According to anisotropic Eliashberg theory in r²SCAN, ScZr4N4 (I4/m, no. 87) has a superconducting temperature by anisotropic Eliashberg theory in r2SCAN, with any correction for spin-orbit coupling of 13.1 K. According to HSEsol, Cd4TeS3 (Pmn21) has a volume of 26.7 Å³/atom.